[RPBE//rev-vdW-DF2] SiH2Cl adsorbed on Ru/Si-terminated CsCl-type RuSi(110) precovered with 3.1 PF3 per nm², 0.97 nm² cell (remark: the same calculation in rev-vdW-DF2 missed its lab check on clean surfaces): formation energy (against SiH4(g), HCl(g) and H2(g)) = -1.07 eV, change in adsorption energy from the clean surface (positive if weaker) = 0.44 eV
[RPBE on rescaled PBEsol geometries] Cu in Fm-3m, foreign Ga atom on the (100) crystal face, unreconstructed vicinal (9 -1 1) surface, steps along [011], terrace width 11.4 Å, one Ga per 7.6 Å of step length, relative to Ga substituting for a surface-layer Cu atom at the terrace center (remark: not checked against measurements): site energy (in place of a step-edge Cu atom) = -0.05 eV, site energy (in place of a top-layer Cu atom at the step's foot) = 0.08 eV, site energy (attached to the step as an adatom, with the extra Cu atom at the bulk's energy) = 0.12 eV, site energy (as an adatom on the terrace, with the extra Cu atom at the bulk's energy) = 0.41 eV
[LDA] wurtzite GaN co-doped with Mg (8.33% of cation sites) and Ta (4.17% of cation sites), unstressed, one Ga42Mg4Ta2N48 SQS, uniform polarity inversion across the flat-layer hexagonal state (remark: not checked against measurements): switching barrier = 384.1 meV per formula unit, energy of the reversed state relative to the start, with the dopants left in place = 3.3 meV per formula unit, spontaneous polarization (half the charge switched along c) = 133.1 μC/cm²
[ωB97M-V//ωB97X-D3(BJ)] gas-phase abstraction Ru(chd)(CO)3 + O → Ru(cyclo[CH2CHCHCHCHCH])(CO)3 + OH, chd: 1,3-cyclohexadiene: Eckart tunneling factor at the highest transition state (100 °C) = 1, Eckart tunneling factor at the highest transition state (200 °C) = 1, Eckart tunneling factor at the highest transition state (300 °C) = 1, Eckart tunneling factor at the highest transition state (400 °C) = 1